Simulation summary

Ir6 cluster on Ta(110) (putative global minimum, unreacted with the surface) was studied in DFT (PBEsol) (remark: the same calculation in r2SCAN+rVV10 missed its lab check), where its −E_form per atom of the adsorbed cluster, relative to isolated adatoms (positive = stable) equals -0.05 eV, its energy cost of splitting off one atom as an isolated adatom equals 0.00 eV, its per-atom energy with the bulk metal as zero equals -0.53 eV, its per-atom atomisation energy of the adsorbed cluster into gas-phase atoms, leaving the clean slab equals 8.90 eV, its fragmentation energy into adsorbed clusters of 4 and 2 atoms equals 0.25 eV and its fragmentation energy into adsorbed clusters of 3 and 3 atoms equals 0.28 eV.
Within r2SCAN+rVV10, a slab model of the cubic ZrO₂ (111) surface (Fm-3m, free-standing, 8 cation layers) (bare slab, symmetry preserved) (remark: not checked against measurements; keeps its phase only while its symmetry is held) is found to have an E_surf (mean of both faces) of 1.27 J/m2, a relative energy ΔE referenced to monoclinic P21/c bulk of 359.8 meV per cation, an excess energy over the most stable geometry identified for the same slab of 49 meV per cation and an absolute electrostatic potential energy difference between the vacuum regions on either side of the slab of 0.00 eV.
Within binary-encounter-Bethe (BEB) theory on Hartree-Fock orbitals with an ωB97M-V threshold, gaseous AlBr (name: aluminium monobromide) (remark: not checked against measurements) is found to have a total electron-impact ionization cross section at the peak of 7.84 Å² and an incident electron energy at maximum ionization cross section of 52 eV.
the reactant complex of the gas-phase protolysis SiHCl3 + (CH3)2NNH2 → SiHCl2NHN(CH3)2 + HCl (singlet) was studied in ωB97X-D3(BJ), where its r_Si–Cl (bond cleaved in the reaction) equals 2.06 Å, its Mayer bond order of the Si–Cl bond broken in the reaction equals 1.08, its r_H–N (bond cleaved in the reaction) equals 1.01 Å, its Mayer bond order of the H–N bond broken in the reaction equals 0.98, its distance between the Si and N atoms that become bonded in the reaction equals 2.36 Å and its Mayer bond order of the new Si–N bond made by the reaction equals 0.34.
Within LAK on r2SCAN geometries, an O atom (bonded to 2 Ga and 1 Zn; 3.45 Å from the defect) at interstitial H (charge -1; as a hydroxyl; nearest metals Ga at 2.3 Å, In at 2.4 Å, Ga at 2.4 Å, Ga at 2.6 Å and In at 3.0 Å) in amorphous InGaZnO₄ (remark: such values missed their lab check; a learned potential made the glass; metals trap two of the electrons, and in HSE06 such forms are almost never as stable as charge +1; includes a lasting rearrangement of the glass) is found to have a NQCC C_Q for ¹⁷O of 4.42 MHz.
Within transition-state theory on rev-vdW-DF2//r2SCAN+rVV10, MoCl5 adsorbed on a full inhibitor layer of acetic acid (bound by AcOH → C2H3O2* + ½ H2; 5.6 per nm²) on bare TiN(100) (1.78 nm² cell, gas at 10 Pa) (remark: not checked against measurements; each molecule is taken to wait as the bound ion; the adsorbed precursor is ionized, so this holds only at about one per cell; with estimated vibrations) is found to have a log₁₀ of the equilibrium fractional surface coverage of the undissociated molecule at 400 °C, reactions excluded of -2.9.
WOCl4 adsorbed on amorphous Si₃N₄ surface with 4.3 NH₂ nm⁻² and 4.3 NH nm⁻² (1.16 nm² supercell) was studied in r2SCAN+rVV10 (remark: includes a surface proton's move; one patch of a glass that a learned potential made; the slab has a lower form), where its nearest-neighbour distance from the molecule's W to surface N equals 1.96 Å, its nearest-neighbour distance from the molecule's Cl to surface H equals 2.08 Å, its maximum adsorption-induced W–Cl bond stretching in the molecule equals 17 % and its net QTAIM (Bader) charge of the adsorbed species equals -0.49 e.
Within BEEF-vdW on rev-vdW-DF2 geometries, an ordered monolayer of the sulfonic acid C4H10O3S (R-SO3H → RSO3* + ½ H2, R = butyl) on bare Co(0001) surface (remark: not checked against measurements; a small difference, which magnifies errors) is found to have a differential reaction energy per molecule from 3.17 to 3.81 molecules/nm² (negative = favorable) of -1.2 eV and a differential reaction energy per molecule from 3.81 to 4.76 molecules/nm² (negative = favorable) of -1.2 eV.
Within ωB97X-D3(BJ), gaseous SnMe3(NMe2)⁻ (doublet, anion of: (dimethylamido)trimethyltin) (remark: the ion is at best metastable) is found to have a θ_max(C–Sn–N) of 169 degrees.
Within r2SCAN ΔSCF on r2SCAN+rVV10 geometries, a C atom (in C8H13HfO; bonded to 3 H and O) of the adsorbed product of the step O-H* + Hf(MeCp)2Me(OMe) → O-Hf(MeCp)Me(OMe)* + MeCpH on OH-terminated m-HfO₂(1̄11) (terminal OH: 2.3 nm⁻², bridging OH: 2.3 nm⁻²) (surface coverage 0.76 nm⁻²) (remark: not checked against measurements; the product may have lower forms) is found to have a core-level C 1s binding-energy shift (relative to C bonded to 3 H and O in gaseous Hf(MeCp)2Me(OMe)) of -0.38 eV, an initial-state part of the C 1s shift (relative to C bonded to 3 H and O in gaseous Hf(MeCp)2Me(OMe)) of 0.69 eV and a final-state (screening) part of the C 1s shift (relative to C bonded to 3 H and O in gaseous Hf(MeCp)2Me(OMe)) of -1.07 eV.
Within DFT (r2SCAN), monoclinic (P21/c) Hf0.5Zr0.5O2 with N on 3.12% of the anion sites and compensating vacancies on 1.56% of the O sites (stress-free, one quasi-random Hf16Zr16O61N2 cell) (remark: not checked against measurements) is found to have a direction-averaged optical permittivity of 4.77.
dissociative ionization of gaseous CF₃CHO into CF₂CHO + F⁺ + 2 e⁻ by electron impact (parent molecule: trifluoroacetaldehyde) was studied in PBE0-D3(BJ)//ωB97X-D3(BJ), where its thermodynamic threshold energy at 0 K equals 22.02 eV.
An O atom (neighbours Ga at 1.94 Å (which has 3 O), Ga at 1.97 Å (5 O), In at 2.22 Å (6 O), In at 2.34 Å (5 O); 2.84 Å from the defect) at an O vacancy (charge +1; the missing O was bonded to 1 In and 2 Ga; nearest metals Ga at 1.5 Å, Ga at 2.5 Å, In at 2.6 Å, In at 3.4 Å and Ga at 3.6 Å) in amorphous In-Ga oxide (In:Ga = 1:5) was studied in HSE06 on r2SCAN geometries (remark: a learned potential made the glass; this form is never the stable one in HSE06), where its local s spin magnetization inside the PAW sphere equals 0.009 electrons and its p component of the local spin magnetization in the PAW sphere equals 0.042 electrons.
the gas-phase dissociation RuH(PF3)2⁺ → Ru(PF3)2 + H⁺ was studied in ωB97M-V//ωB97X-D3(BJ) (remark: not checked against measurements; a ground state's spin is unsure), where its energy change on dissociation at 0 K equals 9.13 eV.
an interstitial H atom beneath the PtSi(011) surface with Si termination (axes b < a < c, 1.3 H atoms/nm², most stable site up to 2.37 Å deep) was studied in r2SCAN+rVV10 on rescaled rev-vdW-DF2 geometries (remark: the same calculation in rev-vdW-DF2 missed its lab check on pure metals; a host atom moved far off its site; reference state: run without spin, though it may be magnetic), where its energy difference ΔE with respect to H at the surface adsorption site equals 1.62 eV.
Ca and Hf co-doped wurtzite AlN (16.7% and 16.7% of cation sites, respectively) ((0001)-oriented film at -3% biaxial strain, single Al₃₂Ca₈Hf₈N₄₈ special quasirandom structure, monodomain) was studied in r2SCAN+rVV10 (remark: not checked against measurements), where its piezoelectric tensor component e33 equals 1.05 C/m², its piezoelectric tensor component e31 equals -0.86 C/m², its piezoelectric tensor component e15 equals -0.58 C/m² and its effective piezoelectric stress coefficient e31,f of a clamped film equals -1.32 C/m².
The reaction O-H* + SiMe2(NMe2)2 → O-SiMe2(NMe2)* + HNMe2 (first ligand exchange) on α-Al₂O₃(0001), hydroxylated, 15.3 bridging OH groups/nm² (1.37 nm² surface cell) was studied in rev-vdW-DF2//r2SCAN+rVV10 (remark: not checked against measurements), where its adsorption energy before reaction (negative if bound) equals -0.73 eV, its reaction energy from separated reactants to separated products equals -0.84 eV, its reaction energy to the adsorbed product state, referenced to the separated reactants, before desorption equals -1.28 eV and its desorption energy of the volatile product equals 0.44 eV.
the reaction (MeCp)* + O* → cyclo[C(CH2)CHCHCHCH]* + OH* on Ir(211) was studied in rev-vdW-DF2 (remark: not checked against measurements), where its reaction energy with each species adsorbed separately equals -0.21 eV.
HCl on the fluorinated (111) surface of bixbyite Y₂O₃ carrying 3.1 bridging F atoms per nm² (coverage 0.52 per nm², reacted: split into Cl (on Y) and H (on O), 1 Cl-H bond opened) was studied in r2SCAN+rVV10 (remark: not checked against measurements; other products may be lower), where its ΔE_ads, reactive, from the gas phase (exothermic < 0) equals -2.74 eV.
Within PBE0-D3(BJ), the gas-phase reaction SbH2(NH2) → SbH2 + NH2 (remark: not checked against measurements) is found to have an enthalpy of bond dissociation at 298 K of 248.3 kJ mol⁻¹ and an entropy change of the reaction at 298 K and 1 bar of 145 J/(mol K).
Within r2SCAN-D4//ωB97X-D3(BJ), the gas-phase EI fragmentation pathway Ir(CO)₃(NO) + e⁻ → [Ir(CO)₃]⁺ + NO + 2e⁻ (remark: not checked against measurements) is found to have a thermodynamic threshold energy at 0 K of 10.33 eV.
Within optB88-vdW//rev-vdW-DF2, Cu(hfac)2 adsorbed on Al-terminated θ-CuAl2(001) precovered with 15.9 Al per nm² (1.83 nm² cell, hfac: hexafluoroacetylacetonate) (remark: the same calculation in rev-vdW-DF2 missed its lab check on clean surfaces; it may split as it lands) is found to have an adsorption energy, with more negative values meaning stronger binding of -5.00 eV.
the third intermediate in the aqueous cleavage of the Si-N bond of Si(NH2)3-N(SiH3)2 (a cluster model of silicon nitride) by acid hydrolysis with H3O⁺ (3 further explicit waters, etchant at 1 mol/L, associative path; at this point: adduct) was studied in ωB97M-V/SMD//B3LYP-D4, where its WBI of the Si–N bond to the leaving group equals 0.61, its IAO net charge q(Si) of the central atom equals 1.73 e and its IAO charge on the leaving N equals -1.32 e.
Within transition-state theory on optB88-vdW//r2SCAN+rVV10, trichloro(cyclopentadienyl)hafnium adsorbed on a full inhibitor layer of acetylacetone (enol) (bound by Hacac → C5H7O2* + ½ H2; 2.5 per nm²), less one molecule per cell, on clean Ru(0001) surface (1.57 nm² supercell) (remark: not checked against measurements; with estimated vibrations) is found to have an Arrhenius activation energy for molecular desorption (250 °C) of 1.19 eV, a base-10 logarithm of the rate constant for desorption of the intact molecule in s⁻¹ at 150 °C of 4.9, a base-10 logarithm of the rate constant for desorption of the intact molecule in s⁻¹ at 250 °C of 7.6 and a base-10 logarithm of the rate constant for desorption of the intact molecule in s⁻¹ at 350 °C of 9.4.